First-principles data

r²SCAN+rVV10 on rescaled rev-vdW-DF2 geometries gives subsurface interstitial H under the Si-terminated C54-TiSi2(111) surface (axes a < b < c, 1.5 H atoms/nm², most stable site up to 2.15 Å deep) (remark: the same calculation in rev-vdW-DF2 missed its lab check on pure metals; the clean surface is partly reconstructed) a dissolution energy of hydrogen (reference: 0.5 H2 gas, negative means exothermic) of 0.46 eV and an energy referenced to hydrogen adsorbed on the surface of 0.78 eV. HSE06+rVV10 on r²SCAN+rVV10 geometries predicts that lone titanium adatom on suspended monolayer 1H-WS2 with one W and three of its coordinating S atoms missing, cut from the upper surface (remark: the same calculation in r2SCAN+rVV10 missed its lab check) has an Eb at the lowest-energy site, relative to the free atom (positive = bound) of 6.95 eV, an energy of the transition state for crossing the sheet, with the free atom as zero of -6.79 eV, an energy of the most strongly bound site measured from the adatom state on the pristine sheet of -5.30 eV and an energy relative to an adatom on the pristine sheet at the transition state for passing through of -5.14 eV. rev-vdW-DF2 with spin-orbit coupling gives a 3-layer stack of H-MoTe2 in AbA BcB AbA stacking (sites lettered from the bottom, anions in capitals) (remark: not checked against measurements) a valence band maximum at the K point with respect to the top-surface vacuum level of -4.897 eV, a VBM weight on layer 1 from the bottom of 2 %, a VBM weight on layer 2 from the bottom of 96 %, a VBM weight on layer 3 from the bottom of 2 %, an E_CBM at wave vector 0.60 × ΓK w.r.t. the vacuum above the top surface of -4.058 eV and a contribution of layer 1 from the bottom to the conduction band minimum of 30 %. r²SCAN gives a pair made of an oxygen-site vacancy and aluminum-site carbon in α-aluminium oxide (charge +1, C1 symmetry, local vibrational mode: the 2nd highest of 2, mainly a stretch of O-C) (remark: its lab check passed, but had no case like this) a harmonic wavenumber of 1062 cm⁻¹, a harmonic vibrational wavenumber after ¹²C → ¹³C isotopic substitution of the defect's C of 1036 cm⁻¹ and a harmonic vibrational frequency with ¹⁸O substituted for ¹⁶O at an O site 1.35 Å from the defect C atom of 1048 cm⁻¹. PBEsol predicts that tetragonal (P42/nmc) HfO2 with Gd on 12.5% of the cation sites and compensating vacancies on 3.12% of the O sites (clamped to the polar phase's (001) plane at -2% biaxial strain, in its own lowest orientation, one quasi-random Hf28Gd4O62 cell) (remark: not checked against measurements; the tetragonal cell is distorted, and is tetragonal only on average) has a ⟨ε∞⟩ of 5.06. r²SCAN gives silicon-site yttrium in 3C-carborundum (remark: the spin is unsure) a N_unpaired (q = +1) of 2, a N_unpaired (q = 0) of 1, a N_unpaired (q = -1) of 0.0 and a m_loc(Y), q = 0, PAW-sphere projection of 0.19 Bohr magnetons. PBEsol gives wurtzite AlN with Mg on 16.7% of the cation sites and Zr on 16.7% of the cation sites ((0001) film at -2% biaxial strain, one quasi-random Al32Mg8Zr8N48 cell) (remark: not checked against measurements) a clamped static relative permittivity perpendicular to the c axis of 9.95 and a low-frequency dielectric constant for E ∥ c, clamped cell of 12.69. RPBE predicts that the asymmetric 50.1° grain boundary (2 -3 0)/(-2 8 -7) (Σ39) in fluorite CoSi2 (remark: not checked against measurements; a lower structure may exist) has a GBE of 1.12 J/m2. LAK on r²SCAN geometries predicts that an O atom (bonded to 1 In and 3 Zn; 3.77 Å from the defect) at an O vacancy holding one H (charge +1; as H on metal; the missing O was bonded to 2 In, 1 Ga and 1 Zn; nearest metals Ga at 2.0 Å, In at 2.3 Å, In at 2.5 Å, Zn at 2.5 Å and In at 3.4 Å) in a-In–Ga–Zn–O with cation ratio In:Ga:Zn = 5:1:3 (remark: such values missed their lab check; a learned potential made the glass) has a ¹⁷O C_Q of 3.16 MHz. r²SCAN + T-matrix and Boltzmann transport predicts that interstitial Mn in wurtzite AlN (space group P63mc) (charge +1, no free-carrier scattering, averaged over directions) (remark: this method missed its lab check on dopants that give free carriers; the defect's scattering is probably a little low) has a n_defect for a 10% reduction in κL at room temperature of 9.8e+18 per cm³ and a n_defect for a 50% reduction in κL at room temperature of 1.2e+20 per cm³. r²SCAN+rVV10 predicts that a (10-10) slab in vacuum with 6 cation layers cleaved from bulk wurtzite ZnO (space group P6_3mc) (2×1 in-plane cell, uptake of 2 HF per face per 34 Å²) (remark: not checked against measurements; sensitive to the arrangement of H; the k-mesh can miss a band edge) has a mean ionization potential (IP) of the top and bottom surfaces of 8.14 eV, an E_vac − E_CBM averaged over both faces of 6.57 eV and a theoretical band gap (counting any surface states) of 1.57 eV. r²SCAN predicts that a Ga atom (bonded to 5 O at 1.87 to 2.00 Å) in In-Ga-O in the amorphous phase (In:Ga at. ratio 1:1) (defect-free, melt-quenched sample 2) (remark: such values missed their lab check; a learned potential made the glass) has a ⁷¹Ga quadrupolar coupling constant C_Q of 30.1 MHz and an asymmetry parameter of the nuclear quadrupole interaction of 0.24. harmonic transition-state theory on RPBE//rev-vdW-DF2 gives the reaction N2H4* + Cl* → NH2NH* + HCl* on Mo/N-terminated β-Mo2N(001) (remark: no saddle, and the path may rise further) a log10 of the reverse reaction rate per site in s⁻¹ at unit coverages and 300 °C of 12.4. r²SCAN ΔSCF on r²SCAN+rVV10 geometries predicts that a C atom (in C5HF6O2; bonded to 3 F and C; C-F 1.34 to 1.35 Å, C-C 1.55 Å) of reacted hexafluoroacetylacetone (enol) (split into C5HF6O2 (on Hf) and H (on O)) on bare monoclinic HfO2(-111) (coverage 0.76 per nm²) (remark: its lab check passed, but had no case like this; other products may be lower) has a C 1s core-electron binding energy (CEBE) from the adsorbate-free substrate's vacuum level on a scale anchored to one measured line of 297.74 eV. HSE06 predicts that Pca21-phase Hf0.5Zr0.5O2 with silicon on 3.12% of its cation sites and charge-uncompensated vacancies on 3.12% of its O sites (unstressed, disorder represented by a single Zr16Hf15SiO62 quasirandom cell) (remark: not checked against measurements) has an orientationally averaged static dielectric constant, clamped cell of 23.3, a ⟨ε∞⟩ of 4.85, a clamped static relative permittivity along a (long axis) of 20.3, a constant-strain static dielectric constant, b-axis component of 24.0 and a static dielectric tensor component ε33 at fixed strain, with 3 along the polar axis c of 25.6. r²SCAN molecular dynamics gives the recoil ejection of Cl from the surface of Cu(100), with half a layer of Cl in fourfold hollows (c(2×2)) (one trajectory with 3.755 eV imparted along the outward normal to the topmost atom, Cl, held to the surface by 4 Cl-Cu bonds, 1.01 nm² surface cell at 0 K) (remark: the fragment may still share charge with the slab where its flight was stopped) an E_kin,⊥ of the Cl atom at 13.28 fs of 3.14 eV, an E_kin,⊥ of the Cl atom at 24.74 fs of 2.40 eV, an E_kin,⊥ of the Cl atom at 40.91 fs of 1.64 eV, an E_kin,⊥ of the Cl atom at 60.56 fs of 1.11 eV, an E_kin,⊥ of the Cl atom at 79.95 fs of 0.84 eV and an E_kin,⊥ of the Cl atom at 106.24 fs of 0.65 eV.